In3NpBr7 (indium neptunium bromide) (space group Cm, no. 8)
functional: r2SCAN+rVV10
hole effective mass along b: 0.56 m_e
m* of holes at 12° from the normal to (100): 1.2 m_e
m_h* (12° from c): 1.4 m_e

S (space group Fddd, no. 70)
functional: HSE06
calculated band gap E_g: 2.58 eV
observed: S (native sulfur, Fddd): band gap = 2.6 eV (approximate)